First-principles data

Calculations on In_{Cd} in PbCdTi2 [Pmmm] (1 out of 8) with WC (remark: doubtful: it includes the strain energy of another functional's geometry) yield a ΔE_sub of -0.20 eV.
As measured, AlN (P63mc) has an ionisation energy of 9.5 eV (air-exposed epitaxial film, unchanged after sputter and anneal, synchrotron ARUPS). With PBE+D3(BJ), we obtain for the (1 1 0) AlN surface [F-43m] (slab thickness = 6.2 Å) an ionisation energy of 5.68 eV.
Calculations on a 2D form of HfSTe [P3m1] (layer count 1) with rev-vdW-DF2 yield a near-Fermi-level density of states (DOS, window half-width ≈ 0.2 eV) of 0.156 states/eV per atom.
Calculations on Bi_{Se} (next to 3 Pt) in PtSn2S4Se2 [P3m1] (1 out of 8) with HSE03 (remark: doubtful: the step to a band edge, which was taken from another method's bands, may not hold here) yield a calculated energy of the lowest unoccupied state relative to the highest occupied state of 0.000 eV.
Calculations on Mo_{V} in NbTaVC3 [P3m1] (1 out of 4) with optB88-vdW yield a near-Fermi-level density of states (DOS, window half-width ≈ 0.4 eV) of 0.407 states/eV per atom.
Calculations on Ga_{Si} (site 2 of 3) in AlTi4Si3 [Pm] (16.7% Ga doping) with DFT-r2SCAN yield an a-axis lattice constant of 5.083 angstrom, a b-axis length of 3.657 angstrom, a cell length c of 6.660 angstrom, an avg. dopant–NN distance (9 neighbors) of 2.624 angstrom and a ΔV/V (per-atom volumes) of 1.335 %.
Experimentally, Sc2O3 (cubic, Ia-3) has a band gap of 6.0 eV. With GW (G0W0@PBEsol), we obtain for Sc2O3 [R-3c] a calculated energy gap of 6.44 eV.
With DFT (LDA), we obtain for the (1 1 1) Li2O surface [Fm-3m] (slab thickness = 13.2 Å) (remark: doubtful: it includes the strain energy of another functional's geometry) a specific surface energy of 0.83 J/m^2.